Simulation summary

r2SCAN+rVV10 run on GaN (wurtzite), Hf content 12.5% of cation sites, compensating cation vacancies 4.17% of cation sites, cell and ions relaxed to zero stress, single Ga40Hf6N48 SQS cell finished: ECN of Ga = 4.0, average bond length of Ga = 1.948 Å, ECN of Hf = 4.0, average bond length of Hf = 2.054 Å, ECN of N = 3.8, average bond length of N = 1.958 Å
HSE06 run on c-BN, B interstitial, charge 0, spin 1/2, about C2v symmetry, nucleus: N with 4 B at 1.52 to 1.58 Å, 2.23 Å from the atom with the most spin, mean of 4 alike finished: ¹⁴N Fermi contact hyperfine constant = 8.80 MHz, ¹⁴N anisotropic hyperfine constant b (A∥ = a + 2b) = 1.19 MHz, quadrupolar coupling constant CQ for nitrogen-14 = -0.80 MHz, EFG asymmetry (Vxx − Vyy)/Vzz = 0.51, site spin magnetisation (Voronoi-cell integration) = 0.019 electrons, atomic s spin population ρs (PAW sphere) = 0.003 electrons
HSE06-D3(BJ)//r2SCAN+rVV10 run on α-cristobalite SiO2(101) with 4.9 single silanols per nm², etch step (*O)3Si(NH2) + HF(g) + H2O(g) → (*O)2SiF(NH2) + *OH + H2O(g) (HF breaking the Si-O back bond, with H2O as the proton's relay), 1.63 nm² cell (remark: r2SCAN+rVV10 missed its lab check on barriers; a better way to the gas may need less) finished: overall activation energy (maximum energy rise from any state to any later state, desorption included) = 1.57 eV
r2SCAN ΔSCF on r2SCAN+rVV10 geometries run on bare (111)-oriented iridium surface, Cl atom (in ClMoO2; bonded to Mo) of the adsorbed product of the step MoO2Cl2 → MoO2Cl* + Cl*, areal coverage of 0.98 per square nanometer (remark: not checked against measurements; the product may have lower forms) finished: BE(Cl 2p3/2) + Φ(adsorbate-free surface) − BE(Cl 2p3/2, Cl bonded to Mo in MoO2Cl2 gas) = -2.54 eV, initial-state component of the Cl 2p3/2 binding energy shift with respect to Cl bound to Mo in gaseous MoO2Cl2, vacuum-referenced by adding the adsorbate-free surface's work function = -0.21 eV, Cl 2p3/2 final-state shift (screening part only) vs. Mo-bonded Cl in MoO2Cl2(g), after adding the adsorbate-free surface work function = -2.33 eV